Computed values

[VO(C₂H₅NO₂)(OH)₂(H₂O)₂]⁺(aq) ⇌ [VO₂(C₂H₄NO₂)(H₂O)](aq) + 2 H₂O + H⁺(aq), ligand, in any protonation state: glycinate / ωB97M-V/SMD//B3LYP-D4 with 12 explicit outer waters (remark: this method missed its lab check; the method's mean absolute error on like measurements is 1.6 log units) / pKa at 25 °C 0.0 / standard Gibbs energy of reaction at 25 °C -0.2 kJ/mol
deprotonation of aqueous [CdF₂(H₂O)₄] to give [CdF₂(OH)(H₂O)]⁻, 2 H₂O and H⁺ / PBE0-D3(BJ)/SMD//B3LYP-D4 with no outer waters and a literature proton hydration energy (remark: the same calculation in ωB97M-V/SMD missed its lab check; the method's mean absolute error on like measurements is 4.1 log units) / pKa at 25 °C 11.0
aqueous acid–base equilibrium C₃H₄NS⁺ ⇌ H⁺ + C₃H₃NS, ligand, in any protonation state: thiazole / DLPNO-CCSD(T)/CBS//B3LYP-D4 plus ωB97M-V/SMD solvation with no outer waters and a literature proton hydration energy (remark: the same calculation in ωB97M-V/SMD missed its lab check; the method's mean absolute error on like measurements is 3.2 log units) / pKa at 25 °C -0.5
acid ionization [VOF(OH)₂](aq) ⇌ H⁺(aq) + [VO₂F(OH)]⁻(aq) / DLPNO-CCSD(T)/CBS//B3LYP-D4 plus ωB97M-V/SMD solvation with no outer waters and a literature proton hydration energy (remark: the same calculation in ωB97M-V/SMD missed its lab check; the method's mean absolute error on like measurements is 4.4 log units; a large T1 diagnostic) / pKa at 25 °C -2.5
the aqueous equilibrium [Bi(H2O)8]³⁺ ⇌ [Bi(OH)(H2O)5]²⁺ + 2 H2O + H⁺ / r²SCAN-D4/SMD//B3LYP-D4 with 12 explicit outer waters (remark: the same calculation in ωB97M-V/SMD missed its lab check; the method's mean absolute error on like measurements is 2.6 log units) / pKa at 25 °C 1.6
acid ionization [NbF₄(OH)(H₂O)](aq) ⇌ H⁺(aq) + [NbOF₄(H₂O)]⁻(aq) / LC-ωPBE-D3(BJ)/SMD//B3LYP-D4 with no outer waters and a literature proton hydration energy (remark: the same calculation in ωB97M-V/SMD missed its lab check; the method's mean absolute error on like measurements is 4.1 log units) / pKa at 25 °C -4.6
[Cu(C₂H₄NO₂)(H₂O)₄]⁺ = [Cu(C₂H₄NO₂)(OH)(H₂O)₂] + H₂O + H⁺ (aqueous), ligand, in any protonation state: glycinate / ωB97M-V/SMD//B3LYP-D4 with 12 explicit outer waters (remark: this method missed its lab check; the method's mean absolute error on like measurements is 1.6 log units) / pKa at 25 °C 6.2 / standard Gibbs energy of reaction at 25 °C 35.4 kJ/mol
the aqueous equilibrium C4H14N3⁺ ⇌ C4H13N3 + H⁺, ligand, in any protonation state: diethylenetriamine / PBE0-D3(BJ)/SMD//B3LYP-D4 with no outer waters and a literature proton hydration energy (remark: the same calculation in ωB97M-V/SMD missed its lab check; the method's mean absolute error on like measurements is 3.8 log units) / pKa at 25 °C 12.9
solution equilibrium H₃PO₂ ⇄ H₂PO₂⁻ + H⁺ (solvent: water), ligand, in any protonation state: hypophosphite / DLPNO-CCSD(T)/CBS//B3LYP-D4 plus ωB97M-V/SMD solvation with no outer waters and a literature proton hydration energy (remark: the same calculation in ωB97M-V/SMD missed its lab check; the method's mean absolute error on like measurements is 3.2 log units) / pKa at 25 °C 3.7
the aqueous equilibrium [CoF3(H2O)3] ⇌ [CoF3(OH)(H2O)2]⁻ + H⁺ / LC-ωPBE-D3(BJ)/SMD//B3LYP-D4 with no outer waters and a literature proton hydration energy (remark: the same calculation in ωB97M-V/SMD missed its lab check; the method's mean absolute error on like measurements is 4.1 log units; a species may have a lower form) / pKa at 25 °C 8.0
[Ni(C₆H₅N₃)(H₂O)₅]²⁺(aq) ⇌ [Ni(C₆H₄N₃)(H₂O)₅]⁺(aq) + H⁺(aq), ligand, in any protonation state: benzotriazole / PBE0-D3(BJ)/SMD//B3LYP-D4 with 12 explicit outer waters (remark: the same calculation in ωB97M-V/SMD missed its lab check; the method's mean absolute error on like measurements is 2.2 log units) / pKa at 25 °C 0.9
reaction [RuO₃(OH)(H₂O)](aq) ⇌ [RuO₄]⁻(aq) + H₂O + H⁺(aq) / PBE0-D3(BJ)/SMD//B3LYP-D4 with no outer waters and a literature proton hydration energy (remark: the same calculation in ωB97M-V/SMD missed its lab check; the method's mean absolute error on like measurements is 4.1 log units) / pKa at 25 °C -4.2
the aqueous equilibrium C4H5O4⁻ ⇌ C4H4O4²⁻ + H⁺, ligand, in any protonation state: succinate / r²SCAN-D4/SMD//B3LYP-D4 with 12 explicit outer waters (remark: the method's mean absolute error on like measurements is 2.0 log units) / pKa at 25 °C 3.2
reaction [Ga(C₂H₈N₂)(H₂O)₄]³⁺ ⇌ [Ga(C₂H₈N₂)(OH)(H₂O)₃]²⁺ + H⁺ in aqueous solution, ligand, in any protonation state: ethylenediamine / ωB97M-V/SMD//B3LYP-D4 with no outer waters and a literature proton hydration energy (remark: this method missed its lab check; the method's mean absolute error on like measurements is 4.1 log units) / pKa at 25 °C -3.3 / standard Gibbs energy of reaction at 25 °C -18.7 kJ/mol
reaction [MoO₂F(OH)(H₂O)₂](aq) ⇌ [MoO₃F(H₂O)]⁻(aq) + H₂O + H⁺(aq) / LC-ωPBE-D3(BJ)/SMD//B3LYP-D4 with no outer waters and a literature proton hydration energy (remark: the same calculation in ωB97M-V/SMD missed its lab check; the method's mean absolute error on like measurements is 4.1 log units) / pKa at 25 °C 2.5
[MoOF₄(OH)]⁻ = [MoO₂F₄]²⁻ + H⁺ (aqueous) / ωB97M-V/SMD//B3LYP-D4 with no outer waters and a literature proton hydration energy (remark: this method missed its lab check; the method's mean absolute error on like measurements is 4.1 log units) / pKa at 25 °C -2.7 / standard Gibbs energy of reaction at 25 °C -15.5 kJ/mol
the aqueous equilibrium [Ti(C6H4O2)(OH)2(H2O)2] ⇌ [Ti(C6H4O2)(OH)3(H2O)]⁻ + H⁺, ligand, in any protonation state: catecholate / ωB97M-V/SMD//B3LYP-D4 with 12 explicit outer waters (remark: this method missed its lab check; the method's mean absolute error on like measurements is 1.6 log units) / pKa at 25 °C 1.4 / standard Gibbs energy of reaction at 25 °C 8.3 kJ/mol
the aqueous equilibrium C6H6O3 ⇌ C6H5O3⁻ + H⁺, ligand, in any protonation state: maltolate / DLPNO-CCSD(T)/CBS//B3LYP-D4 plus ωB97M-V/SMD solvation with no outer waters and a literature proton hydration energy (remark: the same calculation in ωB97M-V/SMD missed its lab check; the method's mean absolute error on like measurements is 3.2 log units) / pKa at 25 °C 14.9
aqueous dissociation ([RuO₂(H₂O)₄]^2+ = [RuO₂(OH)(H₂O)₂]^+ + H₂O + H^+) / ωB97M-V/C-PCM//B3LYP-D4 with no outer waters and a literature proton hydration energy (remark: the same calculation in ωB97M-V/SMD missed its lab check; a closed shell was kept, though an open one is lower) / pKa at 25 °C -18.6
[Bi(OH)(H₂O)₅]²⁺(aq) ⇌ [Bi(OH)₂(H₂O)₄]⁺(aq) + H⁺(aq) / LC-ωPBE-D3(BJ)/SMD//B3LYP-D4 with no outer waters and a literature proton hydration energy (remark: the same calculation in ωB97M-V/SMD missed its lab check; the method's mean absolute error on like measurements is 4.1 log units) / pKa at 25 °C 2.8
[WO₂(O₂)(OH)]⁻ = [WO₃(O₂)]²⁻ + H⁺ (aqueous), ligand, in any protonation state: peroxide / ωB97M-V/C-PCM//B3LYP-D4 with no outer waters and a literature proton hydration energy (remark: the same calculation in ωB97M-V/SMD missed its lab check) / pKa at 25 °C 13.6
formation of [Co(NH₃)₃(OH)]⁺(aq) from [Co(NH₃)₃(H₂O)₃]²⁺(aq) with release of H⁺ and 2 H₂O into solution / r²SCAN-D4/SMD//B3LYP-D4 with no outer waters and a literature proton hydration energy (remark: the same calculation in ωB97M-V/SMD missed its lab check; the method's mean absolute error on like measurements is 4.0 log units) / pKa at 25 °C 6.6
[Cd(OH)(H₂O)₅]⁺ = [Cd(OH)₂(H₂O)₃] + H₂O + H⁺ (aqueous) / ωB97M-V/SMD//B3LYP-D4 with no outer waters and a literature proton hydration energy (remark: this method missed its lab check; the method's mean absolute error on like measurements is 4.1 log units) / pKa at 25 °C 9.2 / standard Gibbs energy of reaction at 25 °C 52.5 kJ/mol
[GaCl(H₂O)₅]²⁺(aq) ⇌ [GaCl(OH)(H₂O)₄]⁺(aq) + H⁺(aq) / ωB97M-V/SMD//B3LYP-D4 with 12 explicit outer waters plus a DLPNO-CCSD(T) correction found without them (remark: the same calculation in ωB97M-V/SMD missed its lab check; the method's mean absolute error on like measurements is 1.9 log units) / pKa at 25 °C 2.0